HSE06 run on alpha-aluminium oxide, silicon-on-aluminum substitution neighboring a carbon-on-oxygen substitution, charge +2, spin 1/2, about C1 symmetry, nucleus: O with 4 Al at 1.86 to 2.12 Å, 2.53 Å from the atom with the most spin finished: l = 1 component of the spin population in the atom's PAW sphere = 0.042 electrons
HSE06 run on m-hafnium dioxide, sulfur-on-oxygen substitution neighboring an aluminum-on-hafnium substitution, charge 0, spin 1/2, on the O site with 3 Hf at a mean 2.08 Å, about C1 symmetry, nucleus: O with 3 Hf at 2.09 to 2.12 Å, 3.04 Å from the atom with the most spin (remark: this charge is never the stable one) finished: l = 1 component of the spin population in the atom's PAW sphere = 0.015 electrons